reaction Ir(acac)(CO)2* → Ir(acac)(CO)* + CO* on Ir(111), acac: acetylacetonate by rev-vdW-DF2 → r(Ir···C) of the scissile bond in the transition structure 2.91 Å, ν‡ (magnitude of the imaginary frequency, fixed slab) 33 cm^-1, net atomic Bader charges summed over the adsorbate in the transition state -0.07 e, zero-point energy correction to the forward activation energy -0.02 eV
surface reaction Ir(CO)2_ads → Ir(CO)_ads + CO_ads at the Al/Ir-terminated (110) surface of IrAl by rev-vdW-DF2 (remark: an earlier saddle may be higher) → r(Ir···C) of the scissile bond in the transition structure 2.59 Å, ν‡ (magnitude of the imaginary frequency, fixed slab) 176 cm^-1, net atomic Bader charges summed over the adsorbate in the transition state -1.27 e, zero-point energy correction to the forward activation energy -0.04 eV